Relaxed structures from a DFT study of CH3CCHC(CH2)O adsorbed on Al-terminated NiAl(100)

They can include metastable forms and reference structures, such as a clean host or a free molecule. Learned potentials proposed many of the starting structures, and made any amorphous part.

A slab (Al48C5H6Ni36O), relaxed in rev-vdW-DF2 with the first 48 atoms held:
96
Lattice="10.3862 0 0 -3.9947 9.5872 0 0 0 25" pbc="T T F"
Al 1.997 0.4 6
Al 5.992 1.198 6
Al -0.399 1.997 6
Al 3.595 2.796 6
Al 7.59 3.595 6
Al 1.198 4.394 6
Al 5.193 5.193 6
Al -1.198 5.992 6
Al 2.796 6.791 6
Al 6.791 7.59 6
Al 0.399 8.389 6
Al 4.394 9.188 6
Ni 0 0 7.44
Ni 3.995 0.799 7.44
Ni 7.989 1.598 7.44
Ni 1.598 2.397 7.44
Ni 5.593 3.196 7.44
Ni -0.799 3.995 7.44
Ni 3.196 4.794 7.44
Ni 7.19 5.593 7.44
Ni 0.799 6.392 7.44
Ni 4.794 7.19 7.44
Ni -1.598 7.989 7.44
Ni 2.397 8.788 7.44
Al 1.997 0.4 8.881
Al 5.992 1.198 8.881
Al -0.399 1.997 8.881
Al 3.595 2.796 8.881
Al 7.59 3.595 8.881
Al 1.198 4.394 8.881
Al 5.193 5.193 8.881
Al -1.198 5.992 8.881
Al 2.796 6.791 8.881
Al 6.791 7.59 8.881
Al 0.399 8.389 8.881
Al 4.394 9.188 8.881
Ni 0 0 10.321
Ni 3.995 0.799 10.321
Ni 7.989 1.598 10.321
Ni 1.598 2.397 10.321
Ni 5.593 3.196 10.321
Ni -0.799 3.995 10.321
Ni 3.196 4.794 10.321
Ni 7.19 5.593 10.321
Ni 0.799 6.392 10.321
Ni 4.794 7.19 10.321
Ni -1.598 7.989 10.321
Ni 2.397 8.788 10.321
Al 5.986 1.156 11.718
Al 7.628 3.608 11.725
Al 1.945 0.402 11.785
Al -0.375 1.98 11.758
Al 3.594 2.819 11.756
Al 1.218 4.413 11.762
Al 5.189 5.241 11.806
Al -1.227 5.999 11.755
Al 2.827 6.794 11.803
Al 6.754 7.576 11.82
Al 0.398 8.411 11.755
Al 4.408 9.12 11.817
Ni 5.659 3.177 13.032
Ni 7.986 1.555 13.133
Ni 0.763 6.436 13.141
Ni 3.918 0.852 13.207
Ni -0.753 4.013 13.222
Ni -1.611 7.999 13.192
Ni 1.657 2.475 13.262
Ni 3.244 4.801 13.271
Ni 7.147 5.552 13.326
Ni 2.436 8.755 13.315
Ni 6.298 9.497 13.404
Ni 4.782 7.119 13.588
Al 5.914 1.216 14.455
Al -0.359 2.016 14.506
Al 7.665 3.561 14.537
Al 1.98 0.402 14.614
Al 1.187 4.463 14.62
Al -1.177 6.019 14.58
Al 0.37 8.419 14.571
Al 3.605 2.805 14.69
Al 2.694 6.739 14.678
Al 6.855 7.533 14.707
Al 5.242 4.913 14.816
Al 4.292 9.294 14.862
O 7.956 2.904 16.216
C 4.887 3.363 16.218
C 5.724 2.095 16.437
C 7.132 1.911 16.546
C 7.77 0.591 16.762
H 5.166 1.295 16.957
H 8.717 0.715 17.308
H 3.119 9.47 17.288
H 3.537 4.629 17.397
C 4.284 3.831 17.548
H 3.778 3.004 18.081
H 5.061 4.224 18.227

A slab (Al48C5H6Ni36O), relaxed in rev-vdW-DF2 with the first 48 atoms held:
96
Lattice="10.3862 0 0 -3.9947 9.5872 0 0 0 25" pbc="T T F"
Al 1.997 0.4 6
Al 5.992 1.198 6
Al -0.399 1.997 6
Al 3.595 2.796 6
Al 7.59 3.595 6
Al 1.198 4.394 6
Al 5.193 5.193 6
Al -1.198 5.992 6
Al 2.796 6.791 6
Al 6.791 7.59 6
Al 0.399 8.389 6
Al 4.394 9.188 6
Ni 0 0 7.44
Ni 3.995 0.799 7.44
Ni 7.989 1.598 7.44
Ni 1.598 2.397 7.44
Ni 5.593 3.196 7.44
Ni -0.799 3.995 7.44
Ni 3.196 4.794 7.44
Ni 7.19 5.593 7.44
Ni 0.799 6.392 7.44
Ni 4.794 7.19 7.44
Ni -1.598 7.989 7.44
Ni 2.397 8.788 7.44
Al 1.997 0.4 8.881
Al 5.992 1.198 8.881
Al -0.399 1.997 8.881
Al 3.595 2.796 8.881
Al 7.59 3.595 8.881
Al 1.198 4.394 8.881
Al 5.193 5.193 8.881
Al -1.198 5.992 8.881
Al 2.796 6.791 8.881
Al 6.791 7.59 8.881
Al 0.399 8.389 8.881
Al 4.394 9.188 8.881
Ni 0 0 10.321
Ni 3.995 0.799 10.321
Ni 7.989 1.598 10.321
Ni 1.598 2.397 10.321
Ni 5.593 3.196 10.321
Ni -0.799 3.995 10.321
Ni 3.196 4.794 10.321
Ni 7.19 5.593 10.321
Ni 0.799 6.392 10.321
Ni 4.794 7.19 10.321
Ni -1.598 7.989 10.321
Ni 2.397 8.788 10.321
Al 5.178 5.218 11.734
Al -1.18 5.981 11.727
Al 6.751 7.621 11.733
Al 1.992 0.393 11.76
Al 6.015 1.219 11.845
Al -0.428 1.983 11.819
Al 3.63 2.753 11.774
Al 7.6 3.587 11.759
Al 1.201 4.35 11.76
Al 2.808 6.799 11.778
Al 0.414 8.384 11.75
Al 4.371 9.244 11.797
Ni 7.203 5.636 13.049
Ni 3.21 4.723 13.129
Ni -1.62 7.944 13.129
Ni -0.801 4.026 13.212
Ni 0.783 6.341 13.203
Ni 3.936 0.688 13.307
Ni 1.659 2.305 13.283
Ni 5.661 3.316 13.291
Ni 4.748 7.34 13.323
Ni 2.349 8.755 13.329
Ni -3.943 9.548 13.312
Ni 7.902 1.967 13.585
Al 5.11 5.285 14.52
Al -0.358 2.065 14.617
Al 3.659 2.8 14.591
Al 1.268 4.343 14.595
Al 2.769 6.709 14.604
Al 6.815 7.484 14.574
Al 0.372 8.32 14.609
Al 4.367 9.372 14.577
Al 1.965 0.353 14.725
Al 5.906 1.23 14.651
Al -1.051 5.958 14.709
Al 7.527 4.006 14.872
O -0.539 7.49 16.064
C -2.228 5.359 16.266
C -2.742 6.789 16.507
C -1.756 7.834 16.54
C -1.978 9.249 16.738
H 2.875 0.169 17.2
H 6.795 6.958 17.194
H -2.922 9.49 17.242
H -1.1 3.81 17.329
C -1.594 4.777 17.53
H -0.833 5.451 17.967
H 8.034 4.593 18.314

A slab (Al48C5H6Ni36O), relaxed in rev-vdW-DF2 with the first 48 atoms held:
96
Lattice="10.3862 0 0 -3.9947 9.5872 0 0 0 25" pbc="T T F"
Al 1.997 0.4 6
Al 5.992 1.198 6
Al -0.399 1.997 6
Al 3.595 2.796 6
Al 7.59 3.595 6
Al 1.198 4.394 6
Al 5.193 5.193 6
Al -1.198 5.992 6
Al 2.796 6.791 6
Al 6.791 7.59 6
Al 0.399 8.389 6
Al 4.394 9.188 6
Ni 0 0 7.44
Ni 3.995 0.799 7.44
Ni 7.989 1.598 7.44
Ni 1.598 2.397 7.44
Ni 5.593 3.196 7.44
Ni -0.799 3.995 7.44
Ni 3.196 4.794 7.44
Ni 7.19 5.593 7.44
Ni 0.799 6.392 7.44
Ni 4.794 7.19 7.44
Ni -1.598 7.989 7.44
Ni 2.397 8.788 7.44
Al 1.997 0.4 8.881
Al 5.992 1.198 8.881
Al -0.399 1.997 8.881
Al 3.595 2.796 8.881
Al 7.59 3.595 8.881
Al 1.198 4.394 8.881
Al 5.193 5.193 8.881
Al -1.198 5.992 8.881
Al 2.796 6.791 8.881
Al 6.791 7.59 8.881
Al 0.399 8.389 8.881
Al 4.394 9.188 8.881
Ni 0 0 10.321
Ni 3.995 0.799 10.321
Ni 7.989 1.598 10.321
Ni 1.598 2.397 10.321
Ni 5.593 3.196 10.321
Ni -0.799 3.995 10.321
Ni 3.196 4.794 10.321
Ni 7.19 5.593 10.321
Ni 0.799 6.392 10.321
Ni 4.794 7.19 10.321
Ni -1.598 7.989 10.321
Ni 2.397 8.788 10.321
Al 3.603 2.789 11.741
Al 0.396 8.376 11.748
Al 1.979 0.402 11.766
Al 5.996 1.183 11.753
Al -0.392 2.022 11.758
Al 7.607 3.62 11.762
Al 1.208 4.399 11.775
Al 5.214 5.21 11.776
Al -1.205 5.998 11.759
Al 2.806 6.777 11.773
Al 6.77 7.584 11.792
Al 4.368 9.164 11.768
Ni 7.994 1.612 13.146
Ni 10.314 0.032 13.182
Ni 4.004 0.741 13.177
Ni 5.639 3.196 13.216
Ni 3.237 4.755 13.233
Ni 0.786 6.405 13.203
Ni 1.593 2.439 13.278
Ni -0.756 4.05 13.297
Ni 7.265 5.613 13.31
Ni -1.594 7.98 13.288
Ni 2.36 8.708 13.308
Ni 4.712 7.196 13.364
Al 3.657 2.7 14.501
Al 1.927 0.419 14.561
Al 6.029 1.199 14.57
Al -0.44 2 14.607
Al 7.618 3.562 14.607
Al 5.253 5.184 14.575
Al 6.759 7.65 14.605
Al 4.352 9.235 14.627
Al 1.222 4.349 14.708
Al -1.165 6.008 14.673
Al 2.712 6.683 14.71
Al 0.374 8.484 14.66
C 2.094 5.068 16.35
O -0.56 6.159 16.375
C 0.46 6.954 16.683
H 3.494 3.415 16.767
C 1.791 6.4 16.772
C 0.232 8.359 16.773
H -0.776 8.664 17.071
C 3.063 4.329 17.229
H 1.041 8.953 17.209
H 2.459 6.916 17.481
H 3.91 4.95 17.576
H 2.522 3.982 18.131

A slab (Al48C5H6Ni36O), relaxed in rev-vdW-DF2 with the first 48 atoms held:
96
Lattice="10.3862 0 0 -3.9947 9.5872 0 0 0 25" pbc="T T F"
Al 1.997 0.4 6
Al 5.992 1.198 6
Al -0.399 1.997 6
Al 3.595 2.796 6
Al 7.59 3.595 6
Al 1.198 4.394 6
Al 5.193 5.193 6
Al -1.198 5.992 6
Al 2.796 6.791 6
Al 6.791 7.59 6
Al 0.399 8.389 6
Al 4.394 9.188 6
Ni 0 0 7.44
Ni 3.995 0.799 7.44
Ni 7.989 1.598 7.44
Ni 1.598 2.397 7.44
Ni 5.593 3.196 7.44
Ni -0.799 3.995 7.44
Ni 3.196 4.794 7.44
Ni 7.19 5.593 7.44
Ni 0.799 6.392 7.44
Ni 4.794 7.19 7.44
Ni -1.598 7.989 7.44
Ni 2.397 8.788 7.44
Al 1.997 0.4 8.881
Al 5.992 1.198 8.881
Al -0.399 1.997 8.881
Al 3.595 2.796 8.881
Al 7.59 3.595 8.881
Al 1.198 4.394 8.881
Al 5.193 5.193 8.881
Al -1.198 5.992 8.881
Al 2.796 6.791 8.881
Al 6.791 7.59 8.881
Al 0.399 8.389 8.881
Al 4.394 9.188 8.881
Ni 0 0 10.321
Ni 3.995 0.799 10.321
Ni 7.989 1.598 10.321
Ni 1.598 2.397 10.321
Ni 5.593 3.196 10.321
Ni -0.799 3.995 10.321
Ni 3.196 4.794 10.321
Ni 7.19 5.593 10.321
Ni 0.799 6.392 10.321
Ni 4.794 7.19 10.321
Ni -1.598 7.989 10.321
Ni 2.397 8.788 10.321
Al 2.007 0.403 11.736
Al 3.592 2.801 11.742
Al 5.21 5.205 11.743
Al 6.791 7.562 11.734
Al 6.026 1.206 11.769
Al -0.413 2.035 11.796
Al 7.637 3.599 11.811
Al 1.163 4.416 11.809
Al -1.186 5.935 11.809
Al 2.773 6.803 11.785
Al 0.401 8.37 11.766
Al 4.349 9.189 11.759
Ni 6.376 9.56 13.039
Ni 5.595 3.222 13.139
Ni 4.019 0.805 13.206
Ni 1.589 2.419 13.177
Ni 3.235 4.817 13.159
Ni -1.597 7.956 13.156
Ni 8.058 1.61 13.348
Ni 7.194 5.636 13.286
Ni 4.798 7.179 13.259
Ni 2.322 8.801 13.276
Ni 0.726 6.391 13.392
Ni -0.749 3.817 13.617
Al 2.062 0.477 14.528
Al 5.977 1.248 14.597
Al 3.626 2.825 14.564
Al 5.198 5.181 14.597
Al 2.797 6.774 14.613
Al 6.788 7.699 14.589
Al 4.334 9.149 14.563
Al 7.5 3.582 14.653
Al 1.316 4.362 14.667
Al -1.257 5.922 14.749
Al 0.339 8.433 14.682
Al -0.244 1.647 14.863
C 1.022 0.512 16.24
O -1.707 6.545 16.436
C -2.998 8.567 16.421
C -1.712 7.864 16.585
C -0.419 8.489 16.673
H -0.393 9.518 17.043
H 6.631 8.119 17.099
H 0.311 7.829 17.165
H 1.389 2.375 17.333
C 1.234 1.299 17.526
H 2.104 0.941 18.107
H 0.36 1.213 18.198
